Relaxed structures from a DFT study of atomic Cl adsorbed on Ru(0001) precovered with 15.7 Zn per nm²

They can include metastable forms and reference structures, such as a clean host or a free molecule. Learned potentials proposed many of the starting structures, and made any amorphous part.

A slab (ClRu64Zn16), relaxed in rev-vdW-DF2 with the first 32 atoms held:
81
Lattice="10.8425 0 0 -5.4212 9.3898 0 0 0 22.5" pbc="T T F"
Ru 0 1.565 6
Ru 2.711 1.565 6
Ru 5.421 1.565 6
Ru 8.132 1.565 6
Ru -1.355 3.912 6
Ru 1.355 3.912 6
Ru 4.066 3.912 6
Ru 6.777 3.912 6
Ru -2.711 6.26 6
Ru 0 6.26 6
Ru 2.711 6.26 6
Ru 5.421 6.26 6
Ru -4.066 8.607 6
Ru -1.355 8.607 6
Ru 1.355 8.607 6
Ru 4.066 8.607 6
Ru 1.355 0.783 8.138
Ru 4.066 0.783 8.138
Ru 6.777 0.783 8.138
Ru 9.487 0.783 8.138
Ru 0 3.13 8.138
Ru 2.711 3.13 8.138
Ru 5.421 3.13 8.138
Ru 8.132 3.13 8.138
Ru -1.355 5.477 8.138
Ru 1.355 5.477 8.138
Ru 4.066 5.477 8.138
Ru 6.777 5.477 8.138
Ru -2.711 7.825 8.138
Ru 0 7.825 8.138
Ru 2.711 7.825 8.138
Ru 5.421 7.825 8.138
Ru 2.716 1.56 10.249
Ru 5.43 1.56 10.249
Ru 4.072 3.91 10.249
Ru 0.008 1.558 10.26
Ru 8.139 1.559 10.26
Ru -1.349 3.913 10.26
Ru 1.362 3.909 10.261
Ru 6.782 3.909 10.261
Ru -2.699 6.253 10.26
Ru 0.003 6.254 10.26
Ru 2.721 6.257 10.26
Ru 5.428 6.255 10.26
Ru -4.059 8.604 10.26
Ru -1.349 8.604 10.261
Ru 1.364 8.604 10.26
Ru 4.073 8.603 10.262
Ru 1.366 0.782 12.349
Ru 4.071 0.794 12.34
Ru 6.779 0.781 12.347
Ru 2.727 3.12 12.342
Ru 5.413 3.12 12.34
Ru 4.072 5.469 12.349
Ru 9.493 0.778 12.353
Ru 0.005 3.128 12.362
Ru 8.138 3.128 12.361
Ru -1.348 5.473 12.374
Ru 1.36 5.474 12.362
Ru 6.782 5.474 12.363
Ru -2.705 7.822 12.363
Ru 0.005 7.821 12.361
Ru 2.717 7.822 12.353
Ru 5.427 7.821 12.352
Zn 5.421 1.565 14.547
Zn -1.353 3.798 14.537
Zn 1.413 3.879 14.517
Zn 6.722 3.88 14.515
Zn -2.805 6.315 14.536
Zn 0.101 6.315 14.537
Zn -1.354 8.67 14.515
Zn 0.02 1.536 14.552
Zn 8.117 1.534 14.55
Zn 2.716 1.566 14.553
Zn 4.068 3.908 14.553
Zn 2.746 6.257 14.552
Zn 5.39 6.258 14.553
Zn -4.08 8.635 14.553
Zn 1.375 8.636 14.55
Zn 4.07 8.605 14.551
Cl -1.35 5.474 16.415

A slab (ClRu64Zn16), relaxed in rev-vdW-DF2 with the first 32 atoms held:
81
Lattice="10.8425 0 0 -5.4212 9.3898 0 0 0 22.5" pbc="T T F"
Ru 0 1.565 6
Ru 2.711 1.565 6
Ru 5.421 1.565 6
Ru 8.132 1.565 6
Ru -1.355 3.912 6
Ru 1.355 3.912 6
Ru 4.066 3.912 6
Ru 6.777 3.912 6
Ru -2.711 6.26 6
Ru 0 6.26 6
Ru 2.711 6.26 6
Ru 5.421 6.26 6
Ru -4.066 8.607 6
Ru -1.355 8.607 6
Ru 1.355 8.607 6
Ru 4.066 8.607 6
Ru 1.355 0.783 8.138
Ru 4.066 0.783 8.138
Ru 6.777 0.783 8.138
Ru 9.487 0.783 8.138
Ru 0 3.13 8.138
Ru 2.711 3.13 8.138
Ru 5.421 3.13 8.138
Ru 8.132 3.13 8.138
Ru -1.355 5.477 8.138
Ru 1.355 5.477 8.138
Ru 4.066 5.477 8.138
Ru 6.777 5.477 8.138
Ru -2.711 7.825 8.138
Ru 0 7.825 8.138
Ru 2.711 7.825 8.138
Ru 5.421 7.825 8.138
Ru -2.705 6.255 10.249
Ru 0.009 6.255 10.249
Ru -1.349 8.605 10.249
Ru 0.002 1.559 10.26
Ru 2.721 1.562 10.26
Ru 5.428 1.56 10.26
Ru 8.144 1.558 10.26
Ru -1.349 3.91 10.26
Ru 1.365 3.91 10.259
Ru 4.073 3.908 10.262
Ru 6.784 3.91 10.26
Ru 2.718 6.254 10.26
Ru 5.429 6.253 10.26
Ru -4.059 8.603 10.26
Ru 1.361 8.604 10.261
Ru 4.073 8.609 10.26
Ru 4.072 0.774 12.348
Ru -1.35 5.49 12.339
Ru 1.359 5.476 12.347
Ru 6.787 5.477 12.348
Ru -2.694 7.815 12.341
Ru -0.007 7.815 12.341
Ru 1.36 0.779 12.362
Ru 6.782 0.78 12.362
Ru 9.494 0.778 12.373
Ru 0.005 3.126 12.361
Ru 2.717 3.127 12.352
Ru 5.427 3.127 12.353
Ru 8.138 3.127 12.363
Ru 4.072 5.473 12.354
Ru 2.717 7.823 12.361
Ru 5.427 7.823 12.362
Zn 0.103 1.622 14.536
Zn 8.039 1.62 14.537
Zn 1.376 3.942 14.55
Zn -1.352 3.975 14.514
Zn 0.001 6.261 14.547
Zn 4.069 8.495 14.538
Zn -4.008 8.576 14.516
Zn 1.302 8.575 14.516
Zn 2.747 1.562 14.551
Zn 5.392 1.564 14.553
Zn 4.071 3.911 14.55
Zn 6.764 3.941 14.553
Zn 2.697 6.23 14.55
Zn 5.443 6.232 14.552
Zn -2.704 6.262 14.552
Zn -1.353 8.604 14.553
Cl 9.5 0.784 16.416

A slab (ClRu64Zn16), relaxed in rev-vdW-DF2 with the first 32 atoms held:
81
Lattice="10.8425 0 0 -5.4212 9.3898 0 0 0 22.5" pbc="T T F"
Ru 0 1.565 6
Ru 2.711 1.565 6
Ru 5.421 1.565 6
Ru 8.132 1.565 6
Ru -1.355 3.912 6
Ru 1.355 3.912 6
Ru 4.066 3.912 6
Ru 6.777 3.912 6
Ru -2.711 6.26 6
Ru 0 6.26 6
Ru 2.711 6.26 6
Ru 5.421 6.26 6
Ru -4.066 8.607 6
Ru -1.355 8.607 6
Ru 1.355 8.607 6
Ru 4.066 8.607 6
Ru 1.355 0.783 8.138
Ru 4.066 0.783 8.138
Ru 6.777 0.783 8.138
Ru 9.487 0.783 8.138
Ru 0 3.13 8.138
Ru 2.711 3.13 8.138
Ru 5.421 3.13 8.138
Ru 8.132 3.13 8.138
Ru -1.355 5.477 8.138
Ru 1.355 5.477 8.138
Ru 4.066 5.477 8.138
Ru 6.777 5.477 8.138
Ru -2.711 7.825 8.138
Ru 0 7.825 8.138
Ru 2.711 7.825 8.138
Ru 5.421 7.825 8.138
Ru 0.008 1.557 10.26
Ru 2.718 1.561 10.255
Ru 5.428 1.557 10.266
Ru 8.141 1.562 10.255
Ru -1.35 3.909 10.259
Ru 1.366 3.909 10.26
Ru 4.075 3.909 10.255
Ru 6.782 3.909 10.256
Ru -2.705 6.257 10.256
Ru 0.007 6.254 10.255
Ru 2.718 6.257 10.255
Ru 5.428 6.256 10.256
Ru -4.058 8.601 10.256
Ru -1.345 8.605 10.266
Ru 1.359 8.605 10.265
Ru 4.072 8.602 10.256
Ru 1.352 0.775 12.343
Ru 9.502 0.776 12.343
Ru 2.715 3.137 12.343
Ru 8.141 3.136 12.343
Ru -1.356 5.466 12.343
Ru 1.369 5.468 12.343
Ru 4.074 0.778 12.383
Ru 6.781 0.777 12.382
Ru 0.007 3.126 12.354
Ru 5.427 3.137 12.351
Ru 4.071 5.475 12.355
Ru 6.781 5.474 12.354
Ru -2.713 7.817 12.352
Ru 0.006 7.824 12.382
Ru 2.724 7.817 12.352
Ru 5.426 7.822 12.354
Zn 2.658 1.595 14.507
Zn 5.425 1.637 14.538
Zn 8.188 1.594 14.507
Zn 6.792 3.931 14.55
Zn -2.719 6.237 14.549
Zn 0.003 6.195 14.506
Zn -1.415 8.569 14.54
Zn 1.421 8.571 14.542
Zn 0.003 1.562 14.555
Zn -1.352 3.91 14.552
Zn 1.36 3.911 14.555
Zn 4.056 3.929 14.553
Zn 2.722 6.239 14.553
Zn 5.423 6.258 14.55
Zn -4.086 8.608 14.552
Zn 4.09 8.608 14.553
Cl -0.007 9.381 16.491

A slab (ClRu64Zn16), relaxed in rev-vdW-DF2 with the first 32 atoms held:
81
Lattice="10.8425 0 0 -5.4212 9.3898 0 0 0 22.5" pbc="T T F"
Ru 0 1.565 6
Ru 2.711 1.565 6
Ru 5.421 1.565 6
Ru 8.132 1.565 6
Ru -1.355 3.912 6
Ru 1.355 3.912 6
Ru 4.066 3.912 6
Ru 6.777 3.912 6
Ru -2.711 6.26 6
Ru 0 6.26 6
Ru 2.711 6.26 6
Ru 5.421 6.26 6
Ru -4.066 8.607 6
Ru -1.355 8.607 6
Ru 1.355 8.607 6
Ru 4.066 8.607 6
Ru 1.355 0.783 8.138
Ru 4.066 0.783 8.138
Ru 6.777 0.783 8.138
Ru 9.487 0.783 8.138
Ru 0 3.13 8.138
Ru 2.711 3.13 8.138
Ru 5.421 3.13 8.138
Ru 8.132 3.13 8.138
Ru -1.355 5.477 8.138
Ru 1.355 5.477 8.138
Ru 4.066 5.477 8.138
Ru 6.777 5.477 8.138
Ru -2.711 7.825 8.138
Ru 0 7.825 8.138
Ru 2.711 7.825 8.138
Ru 5.421 7.825 8.138
Ru -1.347 3.907 10.249
Ru 6.782 3.908 10.249
Ru -2.704 6.258 10.249
Ru 0.009 1.562 10.259
Ru 2.718 1.56 10.262
Ru 5.428 1.562 10.26
Ru 8.138 1.562 10.261
Ru 1.362 3.906 10.26
Ru 4.074 3.905 10.26
Ru 0.006 6.256 10.261
Ru 2.717 6.261 10.26
Ru 5.428 6.256 10.26
Ru -4.056 8.604 10.26
Ru -1.349 8.602 10.26
Ru 1.368 8.6 10.26
Ru 4.068 8.601 10.26
Ru 0.003 3.128 12.347
Ru 5.432 3.129 12.348
Ru 8.137 3.142 12.34
Ru -1.364 5.467 12.34
Ru 6.794 5.468 12.342
Ru -2.705 7.816 12.348
Ru 1.362 0.78 12.353
Ru 4.072 0.779 12.352
Ru 6.782 0.779 12.363
Ru 9.492 0.778 12.361
Ru 2.716 3.125 12.353
Ru 1.361 5.475 12.361
Ru 4.071 5.475 12.362
Ru 0.006 7.821 12.363
Ru 2.718 7.82 12.374
Ru 5.426 7.821 12.362
Zn 8.133 1.626 14.515
Zn -1.356 3.912 14.547
Zn 2.713 6.144 14.537
Zn -0.054 6.227 14.515
Zn 5.479 6.226 14.517
Zn 1.261 8.661 14.536
Zn 4.166 8.662 14.537
Zn 0.019 1.593 14.55
Zn 2.715 1.562 14.551
Zn 5.408 1.592 14.552
Zn 1.34 3.881 14.55
Zn 4.086 3.883 14.552
Zn 6.782 3.913 14.553
Zn -2.709 6.255 14.553
Zn -4.031 8.603 14.552
Zn -1.386 8.605 14.553
Cl 2.716 7.818 16.414
